DFT results

1. Nb2GaC (niobium gallium carbide) (space group R-3m, #166), neutral Nb vacancy defect, 28-atom cell, μ_i = μ_i(pure element): r²SCAN+rVV10 defect formation energy 2.84 eV
2. RuNi5 (space group Pmmn), (001) surface, 10.0 Å film: r2SCAN net moment 1.01 μB per atom
3. AgSnSb (space group F-43m), (110) surface, 4.8 Å film: HISS computed band gap 0.00 eV
4. RbGaP (space group C2/m, #12), neutral Ga vacancy defect, 36-atom cell, μ_i = μ_i(pure element): HSE06 (remark: doubtful: it includes the strain energy of another functional's geometry) defect formation energy 2.74 eV
5. Hf2Zr3Se4Te6 (space group Cm): rVV10 computed band gap 0.00 eV
6. K3SiTe3 (space group C2/m, #12), As-on-Si substitution, sublattice concentration 1/4: HSE06 computed widest gap near the Fermi level 1.136 eV, computed gap between filled and empty levels 0.000 eV
7. Rh4Cu (space group I4/m, #87): PBEsol volume 13.1 Å³ per atom
8. Zr6C2O (space group Pnnm, #58), (010) slab, t_film = 11.3 Å: r2SCAN work function 2.94 eV